[r²SCAN] elemental silver (Fm-3m): average linear thermal expansion coefficient at 100 K = 16.9 ppm/K, average linear thermal expansion coefficient at 200 K = 19.7 ppm/K, average linear thermal expansion coefficient at 300 K = 20.0 ppm/K, average linear thermal expansion coefficient at 400 K = 20.0 ppm/K, average linear thermal expansion coefficient at 500 K = 21.0 ppm/K, average linear thermal expansion coefficient at 700 K = 21.0 ppm/K [experiment: linear thermal expansion coefficient = 20 10⁻⁶/K (cubic, 298 K)]
[r²SCAN] La2MoO6 (I41/acd): average linear thermal expansion coefficient at 1000 K = 11.5 ppm/K, average linear thermal expansion coefficient at 1300 K = 11.5 ppm/K
[r²SCAN] ZrNi2Al5 (I4/mmm): average linear thermal expansion coefficient at 1000 K = 12.0 ppm/K, average linear thermal expansion coefficient at 1300 K = 12.1 ppm/K
[r²SCAN] CeHf3O8 (P1): average linear thermal expansion coefficient at 100 K = 3.5 ppm/K, average linear thermal expansion coefficient at 200 K = 6.2 ppm/K, average linear thermal expansion coefficient at 300 K = 7.5 ppm/K, average linear thermal expansion coefficient at 400 K = 8.2 ppm/K, average linear thermal expansion coefficient at 500 K = 8.5 ppm/K, average linear thermal expansion coefficient at 700 K = 8.9 ppm/K